According to PET-OMAD-S (machine-learned potential), Ge3C (space group P3m1) has a mean atomic volume of 18 Å^3/atom.